Simulation summary

crystal & space group & case & functional & remark & result \\
\hline
Li2YGaTe4 & I-4 & - & HSE06 hybrid DFT & - & calculated smallest direct gap 2.519 eV \\
CaPbMo2O8 & I-4 & - & GGA-PBEsol & - & calculated band gap 2.63 eV \\
Al4Se3SH4 & P1 & - & r2SCAN meta-GGA & - & calculated band gap 2.21 eV \\
Lu2Ge2O7 & C2/m & - & r2SCAN meta-GGA & - & energy of formation -2.81 eV per atom \\
Sc6Bi3SbTe2 & C2 & - & GGA-PBEsol & doubtful: it relaxed to a cell whose proportions differ from the given one's by over 8% & volume 25.3 Å³ per atom \\
Ba2AgAuO4 & C2/m & - & CAM-B3LYP & without LO-TO splitting & top optical phonon 628 cm⁻¹ \\
HfFe2Sn & Fm-3m & - & MVS & - & density of states within about 0.4 eV of the Fermi level 0.495 states/eV per atom \\
Heusler TaNi2Al & - & +0.5% (001) biaxial strain & r²SCAN+rVV10 & - & density of states within about 0.2 eV of the Fermi level 0.544 states/eV per atom; mean Fermi velocity 3.851 10⁵ m/s; energy relative to the unstrained cell 0.311 meV/atom; mean in-plane stress, positive in tension 0.838 GPa \\
BeCd2STe2 & P6_3mc & - & PET-OMat-S+D3(BJ) (machine-learned potential) & - & elastic constant C44 9.94 GPa; Poisson's ratio (Hill average) 0.360; longitudinal speed of sound in a polycrystal 3.623 km/s; transverse speed of sound in a polycrystal 1.696 km/s; elastic Debye temperature 189.7 K \\
Ca4Au2SbP & P2/m & - & PET-OMat-S (machine-learned potential) & - & volume 24.9 Å³ per atom \\
Zn4P2IBr & I-4 & - & HLE17 & - & mean electron mass 0.22 electron masses \\
Al2PSb & P3m1 & -3% uniaxial strain along [11-20] & TM & - & volume 23.9 Å³ per atom \\